First-principles data

Al(CH3CH(CH2)CH3)F2 adsorbed on Al-terminated Al3Ta(110) by optB88-vdW//rev-vdW-DF2 (remark: the same calculation in rev-vdW-DF2 missed its lab check) => adsorbate binding energy (negative = attractive) -2.31 eV, formation energy taking Al(s), CH₄(g), HF(g) and H₂(g) as the reference states -2.72 eV